Simulation summary

rutile germanium(IV) oxide, Ga at the Ge position (GaGe), charge 0, spin 1/2, about Cs symmetry, nucleus: Ge with 6 O at 1.83 to 1.97 Å, 1.97 Å from the atom with the most spin by PBEsol on HSE06 geometries (remark: the isotropic part lacks core polarization) -> isotropic ⁷³Ge hyperfine constant 5.89 MHz, ⁷³Ge dipolar hyperfine constant T (A∥ = a_iso + 2T) 0.12 MHz